Calculations on Ba2Y2LiCuSe6 in Pm with HSE06 yield a ΔE_mix vs. P21/m BaYCuSe3 and P21/m BaYLiSe3 of -3.590 meV atom⁻¹.